{"compound": "α-PbO2-like TiO2 with 1 Ti → Ba and 1 O vacancy per 8-formula-unit cell", "system": "most stable of the configurations tested, unstressed", "method": "DFT (LDA)", "remark": "the same calculation in r2SCAN+rVV10 missed its lab check; the rutile cell is partly reconstructed; the α-PbO2-type cell is probably only metastable; the α-PbO2-type cell is partly reconstructed; these methods wrongly put other TiO2 phases below rutile; the α-PbO2-type cell's phonons weren't tested", "energy relative to rutile [meV per formula unit]": -162.9}